Simulation summary

H<sub>2</sub>/Ru(10-15) precovered with tmm at a density of 3.0 nm⁻², 1.35 nm² cell, tmm: trimethylenemethane by RPBE//rev-vdW-DF2 (remark: the same calculation in rev-vdW-DF2 missed its lab check on clean surfaces; it may split as it lands; the search may have missed a lower arrangement of the layer) → ΔΔE_ads vs. clean surface (positive = weaker binding) 0.42 eV